Task: estimate the r²SCAN+rVV10 result for Cs2CeI4Cl2 (No. 12).
Answer: electrons per atom (filled shells, Cs 5p) 6.0, band centre from the valence band top (filled shells, Cs 5p) -7.11 eV, electrons per atom (filled shells, Ce 5d) 2.1, electrons per atom (filled shells, Ce 4f) 1.0, band centre from the valence band top (filled shells, Ce 4f) -0.90 eV and electrons per atom (filled shells, I 5p) 5.4

Task: estimate the r²SCAN+rVV10 result for K2Zn2Te2S (No. 12).
Answer: volume 29 Å³ per atom